Calculated properties

orthorhombic BaZn2P2 (space group #62)
functional: r2SCAN
exothermicity of the O2 uptake reaction: 7.76 eV per molecule
first-step O2 uptake by mass: 12.9 %

orthorhombic BiCuSe2 (space group #62)
functional: r2SCAN+rVV10
remark: the crystal is unstable
exothermicity of the O2 uptake reaction: 5.20 eV per molecule

HgSe3S3 (space group P-1)
functional: r2SCAN+rVV10
remark: the crystal is unstable
exothermicity of the O2 uptake reaction: 3.69 eV per molecule

Hg2P2Se6 (space group P-31c)
functional: r2SCAN+rVV10
remark: the crystal is unstable
exothermicity of the O2 uptake reaction: 5.77 eV per molecule

K2Te3 (space group Pnma)
functional: r2SCAN+rVV10
exothermicity of the O2 uptake reaction: 3.86 eV per molecule
first-step O2 uptake by mass: 5.2 %

tetragonal zinc germanium dinitride (space group #115)
functional: r2SCAN
remark: the crystal is unstable
exothermicity of the O2 uptake reaction: 5.12 eV per molecule

monoclinic CuAu3S2 (space group #15)
functional: r2SCAN
remark: the crystal is unstable
exothermicity of the O2 uptake reaction: 3.43 eV per molecule

trigonal Ca4Y2Th2Te11 (space group #164), species: O2
functional: r2SCAN+rVV10
exothermicity of the O2 uptake reaction: 9.65 eV per molecule
first-step O2 uptake by mass: 0.7 %

sylvanite AgAuTe4
functional: r2SCAN
exothermicity of the O2 uptake reaction: 3.18 eV per molecule
first-step O2 uptake by mass: 9.8 %

tetragonal RbLaTe4 (space group #125)
functional: r2SCAN+rVV10
exothermicity of the O2 uptake reaction: 6.97 eV per molecule
first-step O2 uptake by mass: 1.3 %

wurtz-stannite Ag2CdGeS4
functional: r2SCAN
exothermicity of the O2 uptake reaction: 4.00 eV per molecule
first-step O2 uptake by mass: 5.4 %

hexagonal ErPt2B (space group #180)
functional: r2SCAN
exothermicity of the O2 uptake reaction: 9.22 eV per molecule
first-step O2 uptake by mass: 2.8 %

Sb2Te2Se (space group R-3m), species: O2
functional: r2SCAN+D4
exothermicity of the O2 uptake reaction: 4.31 eV per molecule
first-step O2 uptake by mass: 5.5 %

orthorhombic CsNdZnTe3 (space group #63)
functional: r2SCAN+rVV10
exothermicity of the O2 uptake reaction: 7.36 eV per molecule
first-step O2 uptake by mass: 0.9 %

cubic niobium(II) oxide (space group #221), species: O2
functional: r2SCAN
exothermicity of the O2 uptake reaction: 8.12 eV per molecule
first-step O2 uptake by mass: 7.3 %

SrTc2N4 (space group Cmm2)
functional: r2SCAN
exothermicity of the O2 uptake reaction: 5.57 eV per molecule
first-step O2 uptake by mass: 14.1 %

orthorhombic CsLaZnTe3 (space group #63)
functional: r2SCAN
exothermicity of the O2 uptake reaction: 6.97 eV per molecule
first-step O2 uptake by mass: 1.5 %

hexagonal Hf9S (space group #187), species: O2
functional: r2SCAN+rVV10
exothermicity of the O2 uptake reaction: 12.42 eV per molecule
first-step O2 uptake by mass: 1.1 %

chalcopyrite copper thiogallate
functional: r2SCAN
exothermicity of the O2 uptake reaction: 4.04 eV per molecule
first-step O2 uptake by mass: 6.1 %

K2HgCdP2 (space group Ibam)
functional: r2SCAN+rVV10
remark: the crystal is unstable
exothermicity of the O2 uptake reaction: 11.72 eV per molecule

orthorhombic K3InP2 (space group #72)
functional: r2SCAN+rVV10
exothermicity of the O2 uptake reaction: 8.68 eV per molecule
first-step O2 uptake by mass: 10.9 %

Tl3SbS3 (space group R3m)
functional: r2SCAN+rVV10
exothermicity of the O2 uptake reaction: 4.27 eV per molecule
first-step O2 uptake by mass: 7.7 %

orthorhombic cadmium germanium nitride (space group #29)
functional: r2SCAN
exothermicity of the O2 uptake reaction: 5.28 eV per molecule
first-step O2 uptake by mass: 15.0 %

tetragonal RbPrTe4 (space group #125)
functional: r2SCAN
exothermicity of the O2 uptake reaction: 6.53 eV per molecule
first-step O2 uptake by mass: 2.2 %